Simulation summary

underdense amorphous InGaZnO₄ of density 5.53 g/cm³, Zn atom (with a share of the trapped electrons; neighbours O at 1.90 and 1.94 Å; nearest metal Ga at 2.57 Å; 1.44 Å from the defect) at an O vacancy (charge 0; the missing O was bonded to 1 In, 1 Ga and 1 Zn; nearest metals Zn at 1.4 Å, Ga at 1.7 Å, In at 1.9 Å, Zn at 2.8 Å and Zn at 3.4 Å) | r2SCAN ΔSCF (remark: not checked against measurements; a learned potential made the glass) | core-level Zn 2p binding-energy shift (relative to its element's mean in the defect-free film) 0.37 eV